Simulation summary

orthorhombic Ca₂CeIr [Cmcm, orthorhombic] by r²SCAN+SOC → DOS within ~0.2 eV of E_F 1.375 states/eV per atom, highest spin moment of any atom 0.795 Bohr magnetons, maximum on-site orbital magnetic moment (absolute value) 0.164 Bohr magnetons
tetragonal CdS₃Sn₂ [I4/mmm, tetragonal] by HSE → DOS within ~0.2 eV of E_F 0.023 states/eV per atom